DFT results

With LDA, we obtain for MnHgSeTe (space group P3m1) (remark: not the ground state) a DOS within ~0.2 eV of E_F of 0.189 states/eV per atom, a spin polarization P close to the Fermi level of -52.77 % and a highest spin magnetic moment among all atomic sites of 4.176 μ_B.
Calculations on BaLu2As2 (space group I4/mmm, tetragonal) (at the lattice parameters of BaSc2As2) with r2SCAN+SOC yield a DOS within ~0.2 eV of E_F of 0.760 states/eV per atom.
With HSE06, we obtain for NbAsS (space group Immm, orthorhombic) (at the lattice parameters of NbPS) a DOS within ~0.2 eV of E_F of 0.538 states/eV per atom.
With MS-PBEl, we obtain for TiRh2Al3 (space group P4/mmm, tetragonal) a DOS within ~0.2 eV of E_F of 0.400 states/eV per atom.
With r2SCAN+SOC, we obtain for ZrPd2Cu (space group I4/mmm, tetragonal) (at the lattice parameters of ZrPd2Au) a DOS within ~0.2 eV of E_F of 0.410 states/eV per atom and a Fermi-surface average of v_F of 5.071 10⁵ m/s.
With HSE06, we obtain for LuTiSi (space group P4/nmm, tetragonal) a DOS within ~0.2 eV of E_F of 0.650 states/eV per atom.
Calculations on Mg2ScPb (space group P4/mmm, tetragonal) with r2SCAN+SOC yield a DOS within ~0.2 eV of E_F of 0.375 states/eV per atom and a Fermi-surface average of v_F of 6.208 10⁵ m/s.
With PBEsol, we obtain for Mg3AgCu2 (space group P-3m1, trigonal) a DOS within ~0.2 eV of E_F of 0.305 states/eV per atom, a polycrystalline shear modulus in the Voigt-Reuss-Hill approximation of 32.84 GPa, a Young's modulus E in the Hill approximation of 86.02 GPa, an elastic stiffness constant C11 of 138.4 GPa, an elastic stiffness constant C12 of 53.68 GPa and an elastic stiffness constant C13 of 33.92 GPa.
With HSEsol, we obtain for PdPtBr6 (space group R-3) (remark: doubtful: a missing or small moment may come from starting with too little spin, or none) a DOS within ~0.2 eV of E_F of 0.576 states/eV per atom.
With r2SCAN, we obtain for NbSi (space group Pnma, orthorhombic) a DOS within ~0.2 eV of E_F of 0.512 states/eV per atom.
Calculations on Pb2SiC (space group P3m1, trigonal) with vdW-DF-cx yield a DOS within ~0.2 eV of E_F of 0.445 states/eV per atom.
With HSE06, we obtain for PtZn2Cu4 (space group I4/mmm, tetragonal) a DOS within ~0.2 eV of E_F of 0.156 states/eV per atom.
Calculations on Y3InN (space group Pm-3m, cubic) ((001) in-plane biaxial strain of +0.75%) with r2SCAN yield a DOS within ~0.2 eV of E_F of 0.403 states/eV per atom, a ħω_p (directional average) of 3.112 eV, an unscreened plasma energy in the basal plane of 3.124 eV, a bare c-axis plasma frequency ω_p,c of 3.088 eV, a (ρλ)_avg over directions of 23.17 10⁻¹⁶ Ω m² and a (ρλ)_ab of 22.99 10⁻¹⁶ Ω m².
With r2SCAN+SOC, we obtain for Ag2PbTe3 (space group Imm2, orthorhombic) a DOS within ~0.2 eV of E_F of 0.266 states/eV per atom.
With PBEsol, we obtain for WP2 (space group C2/m) (+1.8% shear strain between [100] and [010]) a DOS within ~0.2 eV of E_F of 0.274 states/eV per atom, a ħω_p (directional average) of 2.811 eV, a (ρλ)_avg over directions of 27.87 10⁻¹⁶ Ω m², a strain energy of 1.746 meV per atom and a shear stress of 2.153 GPa.
With HSE12s, we obtain for NbMoIr2Al4 (space group P-4m2, tetragonal) a DOS within ~0.2 eV of E_F of 0.266 states/eV per atom.